First-principles data

formula & space group & case & functional & remark & result \\
\hline
the reaction CHCHCHCHC* + O* → CHCHCCHC* + OH* on Co(0001) & - & - & rev-vdW-DF2 & this method missed its lab check & E$_a$ relative to separately adsorbed reactants 1.35 eV \\
bare NiSi(010), in the setting Pnma, whose b is the shortest axis & - & C atom (bonded to O and 2 C, and to Si of the surface) of intact adsorbed acetone, coverage 0.89 per nm² & PBEsol ΔSCF on r2SCAN+rVV10 geometries & its lab check passed, but had no case like this; the thin slab distorts; the surface is metastable, as it has a lower form & E$_B$(C 1s) (E$_F$ = 0, calibrated to one experimental line) 285.49 eV \\
Cl substituting for Mo at the coincidence interface of tetragonal MoSi2(110) with bcc Ta(110) & - & Γ = 1/1.06 atoms/nm², 3:7 interface supercell, twisted by 24.7°, Ta lattice strained 1.4% and -3.1% & DFT (PBEsol) & not checked against measurements; an idealized interface, with no sites tried inside the Ta; a lower, rearranged form isn't counted & energy change on moving the solute from a substitutional site in bulk MoSi$_2$ to the most stable segregation site -2.80 eV \\
gaseous MoCl5(NHMe2)⁻ & - & triplet, anion of: pentachloro(dimethylamine)molybdenum & B2GP-PLYP-D3(BJ)//ωB97X-D3(BJ) & the singlet is spin-contaminated, so the true gap is probably about twice this & singlet energy relative to the triplet (without ZPE) 0.37 eV \\
adsorbate-free Cu (111) facet & - & surface Cu atom (bonded to 9 Cu, and to Cl of the adsorbate; 0.1 Å above the adsorbate-free surface's top heavy atom; one of 2 alike) beside intact adsorbed MoO2Cl2, 1.14 nm⁻² coverage & r2SCAN on r2SCAN+rVV10 geometries & partly dissociated, with a bond stretched by over 18%; at best metastable, as a reacted form is lower & Bader charge on Cu in the ground state 0.14 e; Q$_{Bader}$ of Cu (final state, incl. core-hole charge) 0.64 e; range of initial-state Cu 2p3/2 core-level shifts among like atoms (max − min) 0.06 eV \\
gas-phase dissociative ionization e⁻ + Mo(NMe2)3 → Mo(NMe2)2⁺ + NMe2 + 2 e⁻ & - & - & r2SCAN-D4//ωB97X-D3(BJ) & not checked against measurements & thermochemical threshold at 0 K 8.65 eV \\
hydroxylated tetragonal SrTiO3(001), SrO-ended, with 3.3 OH that bridge two Sr and 3.3 lattice OH per nm² & - & etch step *Sr + *OH + HF(g) → *Sr-F + H2O(g) (HF turning OH into H2O, with its F going to Sr), 1.21 nm² cell & r2SCAN+rVV10 & not checked against measurements; no saddle was found; the surface is metastable, as it has a lower form & activation energy from the initial state 0.00 eV \\
tetragonal Al$_4$Ca & #139 & chemical (antisite) disorder, degree of long-range order η = 0.75, 1 for perfect order, 0 for a random alloy & DFT (PBEsol) & the lattice partly rebuilt itself on relaxing; a cell changed shape, which a film might not allow & density 2.35 g cm⁻³; ΔV/V$_0$ vs. the defect-free crystal with equal site count (uncertainty ≥ 0.5 percentage points) 0.9 % \\
amorphous HfO$_2$ with 6.7×10¹⁴ OH/cm² & - & reaction Ru(C6H6)(chd) → Ru(C6H6)* + chd (Ru(C6H6)(chd) = (benzene)(1,3-cyclohexadiene)ruthenium), A = 1.19 nm² per cell & HSE06-D3(BJ)//r2SCAN+rVV10 & r2SCAN+rVV10 missed its lab check on barriers; a higher saddle may lie on the way; a lower path may exist; a structure isn't fully relaxed; crowded by its periodic images; one patch of a glass that a learned potential made; the saddle covers only part of the step; the saddle may be that of another motion & activation barrier relative to the adsorbed state 2.84 eV; transition-state energy relative to the separated reactants 1.32 eV \\
Rh on Ru's site in amorphous Ru50Zr50 & - & mean over sites & RPBE on r2SCAN geometries & the same calculation in r2SCAN missed its lab check; a learned potential made the glass; sites were chosen for an easy hop of the host's atom & excess activation energy of vacancy-mediated hopping over Ru's own (hop barrier difference less vacancy binding) -0.08 eV \\
the aqueous cleavage of the Ge-N bond of Ge(OH)3-NH2 (a cluster model of the oxidised surface of a nitride of Ge) by F⁻ & - & 3 further explicit waters, etchant at 1 mol/L, associative path & PBE0-D3(BJ)/SMD//B3LYP-D4 & this method missed its lab check; the change with temperature is unreliable & common logarithm of the transition-state theory (TST) rate per bond per second in 1 molar etchant at 80 °C 5.7 \\
adatom of H on free-standing monolayer MoS2 (2H) under 2% biaxial tension & - & - & HSE06 hybrid DFT & such sites, shapes and spins missed their lab check & total spin magnetisation (q = +1) 0.0 μB; d$_{NN}$(H–S), q = +1 1.35 Å; z(H) − z(outer atomic plane), charge state q = +1 1.25 Å; Bader partial charge on the H atom, cell charge +1 0.10 e; total spin magnetisation (q = 0) 1 μB; d$_{NN}$(H–S), q = 0 1.37 Å \\
alpha-aluminium oxide & - & P dopant on an O site, M$_{tot}$ = 1 μ_B at q = 0, M$_{tot}$ = 0 μ_B at q = -1 & r2SCAN meta-GGA & such energies were too low in their lab check & E$_{em}$^vert (e⁻ capture, initial q = 0) 2.30 eV; E$_{abs}$ for electron photoemission to the conduction band from q = -1 (vertical) 4.61 eV; E$_{em}$^vert (h⁺ capture, initial q = -1) 2.54 eV; vertical photoionisation energy for hole release from charge state 0 4.85 eV \\
CH$_3$F adsorbed on H-terminated Si(111), with one H on each top Si atom & - & adsorbed without dissociation, 0.87/nm² & r2SCAN+rVV10 & - & net Bader charge of the adsorbate -0.02 e; ΔE$_{vac}$ on adsorption -0.30 eV \\
the gas-phase dissociative ionization e⁻ + RuCpH(CO) → RuH(CO) + Cp⁺ + 2 e⁻ & - & - & ωB97M-V//ωB97X-D3(BJ) & not checked against measurements & thermochemical threshold at 0 K 12.07 eV \\
the aqueous oxidation of the Ge-Si bond of Ge(SiH3)(OH)2-SiH3 (a cluster model of SiGe) by H2O2 & - & 2 further explicit waters, etchant at 1 mol/L, multistep oxidation & LC-ωPBE-D3(BJ)/SMD//B3LYP-D4 & this method missed its lab check; in ωB97M-V/SMD it lies below a neighboring minimum, so is no barrier from that side & G$_{rel}$ of the 1st TS (Si–O formation with 2-fold H transfer, 25 °C, separated reactants as reference) 80.3 kJ mol⁻¹; Gibbs free energy of the second transition state (H transfer) relative to the separated reactants at 25 °C 81.8 kJ mol⁻¹ \\